C4H12Br4FeAs in F-43m (+4.5% shear, axes [001] and [110]) was studied in r2SCAN+rVV10, where its orientationally averaged effective hole mass (harmonic average) equals 1.248 m_0 and its largest local spin magnetic moment μ_spin equals 3.860 μ_B.
Cd2Hg4S3Se3 in Cm (-0.8% (100) biaxial strain) was studied in WC, where its mean atomic volume equals 27.1 Å3/atom.
Within r2SCAN+rVV10, VMoCo8 in P4/m (remark: doubtful) is found to have a DOS within ~0.2 eV of E_F of 0.723 states/eV per atom, a spin polarization P close to the Fermi level of -57.78 % and a largest local spin magnetic moment μ_spin of 1.730 μ_B.
HfZrSiO6 in P3m1 (keeping the HfZrTiO6 lattice) was studied in PBEsol, where its orientationally averaged effective hole mass (harmonic average) equals 1.240 m_0.